Within RPBE, a single zinc atom on the (110) face of molybdenum (remark: the same calculation in r2SCAN+rVV10 missed its lab check on barriers) is found to have a minimum activation energy for surface diffusion by hopping of 0.182 eV.

a single Cu adatom on two layers of pseudomorphic Co on Cu(100) was studied in r2SCAN+rVV10 (remark: not checked against measurements; the added element's arrangement is assumed), where its minimum activation energy for surface diffusion by hopping equals 0.514 eV and its activation barrier for atomic exchange between the adatom and the surface layer equals 1.320 eV.

Within r2SCAN+rVV10, an adsorbed Nb monomer on two Nb monolayers grown pseudomorphically on W(110) (remark: not checked against measurements; functionals disagree on its spin; the added element's arrangement is assumed) is found to have a minimum activation energy for surface diffusion by hopping of 0.157 eV.

an adsorbed Cu monomer on two Cu monolayers grown pseudomorphically on Co(0001) was studied in r2SCAN+rVV10 (remark: not checked against measurements; the added element's arrangement is assumed), where its minimum activation energy for surface diffusion by hopping equals 0.041 eV.

Within RPBE, a single Ir adatom on two layers of pseudomorphic Cu on Ir(111) (remark: not checked against measurements; the adatom is metastable, as it's lower once it enters or rearranges the surface; it's partly embedded in the top layer; the added element's arrangement is assumed) is found to have a minimum activation energy for surface diffusion by hopping of 0.141 eV and an activation barrier for atomic exchange between the adatom and the surface layer of 0.107 eV.

Rh adatom on Rh(111), ε_biax = +1.5% was studied in r2SCAN+rVV10 (remark: not checked against measurements; functionals disagree on its spin; the slab's magnetism may be an artefact), where its minimum activation energy for surface diffusion by hopping equals 0.181 eV.

Within GGA-PBEsol, a single W adatom on Ta(110) with Sn in a quarter of its top layer (remark: not checked against measurements; the added element's arrangement is assumed) is found to have a minimum activation energy for surface diffusion by hopping of 1.893 eV and an activation barrier for atomic exchange between the adatom and the surface layer of 0.925 eV.

Within rev-vdW-DF2, a single H adatom on uncoated AlN(10-10) (remark: the same calculation in r2SCAN+rVV10 missed its lab check on barriers) is found to have a minimum activation energy for surface diffusion by hopping of 1.533 eV and an activation energy for surface diffusion by hopping, second-lowest-barrier direction of 1.644 eV.

Within RPBE, a single gold adatom on bare TiN(111) ending in Ti (remark: the same calculation in r2SCAN+rVV10 missed its lab check on barriers; the program warned about an electronic state; the slab's magnetism may be an artefact) is found to have a minimum activation energy for surface diffusion by hopping of 0.110 eV.

a single Ru adatom on a 3% biaxially compressed Ru(0001) surface was studied in GGA-PBEsol (remark: not checked against measurements; functionals disagree on its spin), where its minimum activation energy for surface diffusion by hopping equals 0.448 eV.

Within GGA-PBEsol, one adsorbed tungsten atom on a dimerized Si(100)-(2×1) surface whose dimer atoms each carry a single chlorine atom (remark: the same calculation in r2SCAN+rVV10 missed its lab check on barriers; the adatom is metastable, as it's lower once it enters or rearranges the surface; it may sink or react before it hops; it lies within the top layers, so is no ordinary adatom) is found to have a minimum activation energy for surface diffusion by hopping of 1.365 eV.

a single copper atom on the (110) face of aluminum was studied in RPBE (remark: the same calculation in r2SCAN+rVV10 missed its lab check on barriers; the adatom is metastable, as it's lower once it enters or rearranges the surface), where its minimum activation energy for surface diffusion by hopping equals 0.483 eV, its activation energy for surface diffusion by hopping, second-lowest-barrier direction equals 1.037 eV and its activation barrier for atomic exchange between the adatom and the surface layer equals 0.446 eV.